Computed values

With DFT (PBEsol), we obtain for Mg diffusion along the coincidence interface of Ir(111) with O-terminated α-quartz SiO2(0001) (matched at 13:4 surface cells, rotated by 13.9°, SiO2 strained by -0.4% and -0.4%) (remark: the same calculation in r2SCAN missed its lab check; an idealized interface) a ΔE$_{sub}$ of Mg relative to the most stable Mg state there of 0.00 eV and a relative stability of the Mg_Ir–V_Ir pair (energy above the most stable Mg state there) of 0.23 eV.